Calculated properties

- La4Sc (R-3m), at 1 GPa: r2SCAN+SOC average DOS within approximately ±0.2 eV of the Fermi level 1.477 states/eV per atom
- orthorhombic NbWTa2Si4 (Pmm2, #25): optB88-vdW average DOS within approximately ±0.2 eV of the Fermi level 0.486 states/eV per atom
- tetragonal Y3RhZn2 (P4/mmm, #123): PBEsol average DOS within approximately ±0.2 eV of the Fermi level 0.715 states/eV per atom, intraband plasma frequency ω_p (isotropic average) 4.171 eV, basal-plane Drude plasma energy ħω_p 4.607 eV, bare c-axis plasma frequency ω_p,c 3.121 eV, directionally averaged resistivity–mean free path product 13.10 10⁻¹⁶ Ω m², ρλ figure of merit for basal-plane transport 10.88 10⁻¹⁶ Ω m²
- trigonal TiPtSe4 (P-3m1, #164): rVV10 average DOS within approximately ±0.2 eV of the Fermi level 0.332 states/eV per atom, polycrystalline shear modulus in the Voigt-Reuss-Hill approximation 25.03 GPa, VRH-averaged elastic modulus E 63.31 GPa, C11 123.2 GPa, C12 38.36 GPa, C13 23.84 GPa